Calculated properties

Task: estimate the HSE result for a near-interface V_As in a pseudomorphic In0.5Al0.5As/In0.5Ga0.5As(001) heterostructure (depth in In0.5Ga0.5As = 3.7 Å relative to interface 1, first-shell neighbours 2×Ga, 2×In) (remark: one site in one model; one charge is only metastable; this method missed its lab check).
Answer: defect level above the In0.5Ga0.5As VBM for a change of charge from +1 to 0 with atoms frozen in the initial-state geometry 1.20 eV, reorganisation energy released in charge state 0 after vertical charge transition from +1 0.42 eV, defect level above the In0.5Ga0.5As VBM for a change of charge from 0 to +1 with atoms frozen in the initial-state geometry 0.37 eV, reorganisation energy released in charge state +1 after vertical charge transition from 0 0.41 eV and mass-weighted displacement ΔQ between charge states +1 and 0 5.9 amu^½ Å

Task: estimate the r²SCAN result for a Ga atom (bonded to 4 O at 1.82 to 1.88 Å) (the higher in coupling of 2 such) in amorphous multicomponent oxide with In, Ga and Zn cations in a mole ratio of 1:4:1 (undefected host, quenched structure no. 5) (remark: such values missed their lab check; a learned potential made the glass).
Answer: quadrupole interaction constant C_Q of the ⁷¹Ga nucleus 10.9 MHz and electric-field-gradient (EFG) asymmetry η 0.89

Task: estimate the HSE06 ΔSCF on r²SCAN+rVV10 geometries result for a surface N atom (bonded to 2 H and Si, and to Hf of the adsorbate; level with the adsorbate-free surface's top heavy atom; one of 2 alike) beside intact adsorbed HfBr4 on amorphous Si2N2O with 1.7 NH2, 3.4 OH and 3.4 NH per nm² (coverage 0.85 per nm²) (remark: its lab check passed, but had no case like this; one small patch, and a learned potential made the glass; the surface is metastable, as it has a lower form).
Answer: N 1s core-level binding energy (CLBE, from the surface's pre-adsorption vacuum level, aligned to one measured peak) 404.44 eV and N 1s core-level shift with respect to the substrate line 2.17 eV

Q: What does RPBE give for a lone W ad-atom on Ti(0001) (remark: the same calculation in r2SCAN+rVV10 missed its lab check on barriers; functionals disagree on its spin)?
A: The adatom migration barrier for hopping in the most favorable direction is 0.155 eV and the activation barrier for atomic exchange between the adatom and the surface layer is 1.006 eV.

Task: estimate the LDA result for (Al, H)-codoped ZrO2 in the antipolar Pbca structure (3.12% cation and 1.56% anion substitution, respectively) (no applied stress, one SQS realization with cell contents Zr31AlO63H) (remark: not checked against measurements).
Answer: shortest axis of the pseudocubic unit cell 4.977 Å, intermediate-length cell edge in the pseudocubic setting 5.014 Å and long-axis lattice parameter of the pseudocubic cell 5.195 Å

Q: What does r²SCAN+rVV10 give for carbon [P63/mmc, hexagonal] (graphitic phase, sheared on the (10-10) plane in the [-12-10] direction, remaining stresses zero) (remark: past the first instability in r2SCAN+rVV10)?
A: The frequency of the softest non-translational phonon mode in a small supercell under 1.4% shear strain (negative values denote imaginary modes) is 1.28 THz, the frequency of the softest non-translational phonon mode in a small supercell under 3.5% shear strain (negative values denote imaginary modes) is 1.22 THz, the frequency of the softest non-translational phonon mode in a small supercell under 7% shear strain (negative values denote imaginary modes) is 1.14 THz, the frequency of the softest non-translational phonon mode in a small supercell under 14% shear strain (negative values denote imaginary modes) is 0.90 THz, the frequency of the softest non-translational phonon mode in a small supercell under 21% shear strain (negative values denote imaginary modes) is 0.53 THz and the frequency of the softest non-translational phonon mode in a small supercell under 28% shear strain (negative values denote imaginary modes) is -4.68 THz.

Task: estimate the r²SCAN+rVV10 result for the fluorinated rutile GeO2(110) surface (5.6 terminal and 5.6 bridging F per nm²) after adsorption of 3.7 HF per nm² (surface area of 1.07 nm² per cell) (remark: a rebuilt layer, which a real surface needn't reach; sensitive to the slab's thickness).
Answer: mean Bader charge before modification of surface O bonded to 1 H of the added atoms -1.30 e, mean net atomic charge (Bader) after modification, surface O with 1 added H neighbours -1.28 e, dbb(O–Ge), mean over intact back bonds, before modification, surface O bonded to 1 added H 1.898 Å and post-modification average O–Ge back-bond distance (unbroken bonds) at surface O sites with 1 added H 1.895 Å

Task: estimate the r²SCAN result for Cu substituting for Ti at the Σ13 (510)[001] symmetric tilt grain boundary in rock-salt TiN (substituting on the most open Ti site, one solute atom per 0.91 nm²) (remark: not checked against measurements).
Answer: bulk-to-segregation-site energy difference for the solute, substitutional in bulk TiN as reference (negative = exothermic segregation) -0.70 eV